First-principles data

Task: estimate the PBEsol + Boltzmann transport with a constant relaxation time result for hexagonal Mg2Ni in P6222 (r2SCAN structure) (remark: the same calculation in r2SCAN missed its lab check on Hall coefficients for a constant mean free path; the mean Hall coefficient's sign depends on the scattering that is assumed).
Answer: ordinary Hall effect (OHE) coefficient in a weak a-axis magnetic field at 295 K (negative for electrons) 1.20 ×10⁻¹⁰ m³/C, low-field ordinary Hall coefficient R_H at 295 K for B ∥ c 0.506 ×10⁻¹⁰ m³/C and ordinary ⟨R_H⟩ (295 K, B → 0, orientation average) 0.968 ×10⁻¹⁰ m³/C

Q: What does rev-vdW-DF2 give for the band of the symmetric Si-C stretch of CH3 bonded to Si (one mode per cell) at the reacting site after the step O-H* + SiMe3(NMe2) → O-SiMe3* + HNMe2 on Ge(100)-(2×1), with one OH and one H on each dimer, and every OH on the same side of the row (1.3 nm² cell) (remark: not checked against measurements; the product may have lower forms)?
A: The infrared band strength per cell for out-of-plane polarisation is 0.5 km/mol.

Task: estimate the HISS result for the self-trapped-hole peroxide state (q = +2) in a-In-Ga-Zn-O with In:Ga:Zn = 3:2:1 (on atoms within a few Å of an O site at the top of the valence band, originally bonded to Zn at 1.90 Å, Ga at 1.90 Å, Zn at 1.97 Å, In at 2.18 Å) (remark: a learned potential made the glass; not checked against measurements, and a related check on crystals missed; a single hole may be bound too weakly; one site in one model; includes a lasting rearrangement of the glass).
Answer: effective correlation energy U_eff -0.26 eV

Q: What does LAK on r²SCAN geometries give for a Ga atom (neighbours O at 1.83, 1.84 and 1.86 Å; H at 1.65 Å; nearest metal In at 3.06 Å; 1.65 Å from the defect) at an O vacancy holding two H (charge +1; as two H on metals; the missing O was bonded to 2 In, 1 Ga and 1 Zn; nearest metals Ga at 1.7 Å, Zn at 2.0 Å, In at 2.6 Å, In at 2.9 Å and Ga at 3.1 Å) in low-density a-InGaZnO4 model with ρ = 5.53 g·cm⁻³ (remark: a learned potential made the glass; the structure isn't a minimum in HSE06; the isotropic part lacks core polarization; this form is never the stable one in HSE06)?
A: The ⁶⁹Ga Fermi-contact hyperfine constant is 45.4 MHz, the smallest-magnitude principal value of the ⁶⁹Ga hyperfine tensor is 42.0 MHz, the intermediate-magnitude principal value of the ⁶⁹Ga hyperfine tensor is 42.9 MHz and the ⁶⁹Ga hyperfine principal value (largest in magnitude) is 51.3 MHz.

Task: estimate the HSE06 result for vacant O site in amorphous In–Ga oxide (In:Ga = 1:2) (E_F at CBM, ½O2 as reference state, 180-atom structure no. 2) (remark: a learned potential made the glass; not checked against measurements; corrected for the glass's own relaxation).
Answer: defect formation energy at the lowest-energy site, q = +2 2.54 eV

Task: estimate the r²SCAN-D4/SMD//B3LYP-D4 result for the aqueous process that converts H2O2 + In(OH)2(OGa(OH)2(H2O))(H2O) to In(OH)2(OOH)(H2O) + Ga(OH)3(H2O) (non-ionized species at 1 mol·L⁻¹ in pure water, solvent not modeled explicitly) (remark: checked against only a few measurements).
Answer: reaction free energy at 25 °C 47.9 kJ mol⁻¹

Task: estimate the transition-state theory on HSE06-D3(BJ)//r²SCAN+rVV10 result for the reaction [C5H7O2]* + Mo(C6H6)2 → [C5H7O2]Mo(C6H6)* + C6H6 at a full inhibitor layer of acetylacetone (enol) (bound by Hacac + NH2* → C5H7O2* + NH3; 3.4 per nm²) on a-Si3N4 slab terminated by NH2 (4.3 nm⁻²) and NH (4.3 nm⁻²) (at a gas pressure of 10 Pa, in a 1.16 nm² simulation cell) (remark: not checked against measurements; its edge-sharing tetrahedra may be unusually reactive; one patch of a glass that a learned potential made; the slab has a lower form; with estimated vibrations).
Answer: −k_B d ln k_des/d(1/T) of the gaseous product at 250 °C 0.45 eV and log10 of the desorption rate constant of the gaseous product in s⁻¹ at 250 °C 12.0

Q: What does r²SCAN give for amorphous Ga2O3 with one added water molecule (intact or forming two hydroxyl groups) (at a site beside a void where it rests at charge 0 as two hydroxyls, with O bonded to Ga at 1.92 Å, Ga at 1.94 Å, and O bonded to Ga at 1.88 Å, Ga at 1.95 Å, Fermi level at the conduction band minimum, against water vapour) (remark: a learned potential made the glass; not checked against measurements, and a related check on crystals missed; without dispersion; one site in one model)?
A: The charged-state formation energy (q = 0) is -0.53 eV.

Q: What does PBEsol on rescaled r²SCAN geometries give for a pair of substitutional tantalum (replacing copper) and interstitial nitrogen atoms in Cu in Fm-3m, cubic (supercell, N_sites = 108) (remark: not checked against measurements)?
A: The E_b of the most stable configuration found (E_b > 0 for attraction) is 1.289 eV.

Task: estimate the optB88-vdW//r²SCAN+rVV10 result for SiH3(NSi2H6) adsorbed on methylated amorphous SiO2 (a model of SiOCH), with 2.8 Si-CH3 and 1.4 OH per nm² (1.45 nm² cell) (remark: not checked against measurements; one patch of a glass that a learned potential made; the slab may have a lower form).
Answer: molecular adsorption energy (negative if bound) -0.77 eV

Q: What does transition-state theory on optB88-vdW//r²SCAN+rVV10 give for the reaction O-H* + HfCl4 → O-HfCl3* + HCl at a full inhibitor layer of butylamine (bound by BuNH2 + OH* → C4H10N* + H2O; 4.2 per nm²), less one molecule per cell, on a-HfO2 (6.7 OH/nm²) (at a gas pressure of 10 Pa, in a 1.19 nm² simulation cell) (remark: not checked against measurements; an unconfirmed saddle; one patch of a glass that a learned potential made; the separated products may be too high; with estimated vibrations)?
A: The base-10 logarithm of the per-site net rate in s⁻¹ at 150 °C, assuming no competing reactions is 1.2, the base-10 logarithm of the per-site net rate in s⁻¹ at 250 °C, assuming no competing reactions is 3.4 and the base-10 logarithm of the per-site net rate in s⁻¹ at 350 °C, assuming no competing reactions is 4.0.

Task: estimate the r²SCAN+rVV10 result for SiMe3F adsorbed on Ir(111), with a quarter layer of O in fcc hollows (2×2) (coverage 0.98 per nm², intact).
Answer: net Bader charge of the adsorbate 0.03 e and change in work function on adsorption (ΔΦ) -1.00 eV

Q: What does HSE06-D3(BJ)//r²SCAN+rVV10 give for the reaction Si2H6(g) → SiH3* + SiH3* (dissociative adsorption; the two halves go to the two atoms of one dimer) at whichever two nearby dimer atoms give the lowest path (bare Si and bare Si) on clean Si(001)-2×1 (2.36 nm² cell) (remark: not checked against measurements)?
A: The adsorption energy prior to reaction, negative for binding is -0.83 eV and the overall reaction energy, from the separated reactants to the product is -2.72 eV.

Task: estimate the r²SCAN result for wurtzite Al0.75Sc0.25N with 16.7% Ga on the cation sublattice ((0001) film, in-plane biaxial strain 0%, a single quasi-random Al28Sc12Ga8N48 configuration) (remark: not checked against measurements).
Answer: stiffened longitudinal acoustic velocity along c 8.82 km s⁻¹

Task: estimate the r²SCAN-D4//PBE0-D3(BJ) result for the gas-phase reaction ZrI4 + HF → ZrFI3 + HI (remark: not checked against measurements; the barrier from the reactants' complex may be much higher).
Answer: ΔH^‡ at 298 K for one step, referenced to isolated reactants -5.5 kJ mol⁻¹

Task: estimate the rev-vdW-DF2 result for (CH3)3CNH(ads) on Mo(111) (remark: this method missed its lab check).
Answer: formation energy w.r.t. CH4(g) + NH3(g) + H2(g) 1.00 eV